Q: What does r2SCAN+rVV10 give for a single Rh adatom at an Ru-substituted A-type step of Rh(111), with every second edge atom replaced by Ru (remark: this method missed its lab check on barriers; the slab's magnetism may be an artefact; the added element's arrangement is assumed)?
A: The upper-terrace diffusion barrier (hopping) is 0.181 eV, the barrier for adatom descent by rolling over the step edge, from the upper-edge site is 0.538 eV, the ESB for a descending hop (descent transition state relative to terrace transition state) is 0.209 eV, the step-edge exchange barrier for downward transport, referenced to the adatom at the upper edge is 0.269 eV and the saddle-point energy for step descent by exchange relative to the terrace-diffusion saddle point is -0.060 eV.